First-principles data

CoCrO4 (Cmcm, #63); r2SCAN+rVV10; density ρ 4.26 g/cm^3; energy relative to the most stable decomposition products 36 meV/atom; atomisation energy per atom 5.04 eV/atom; vs measured: CoCrO4 (phase not stated): density 4 g/cm³ (298 K)
LaZn2 (Imma, #74); r²SCAN; density ρ 6.75 g/cm^3; energy relative to the most stable decomposition products -47 meV/atom; atomisation energy per atom 2.69 eV/atom; DOS at the Fermi level 0.87 per eV per atom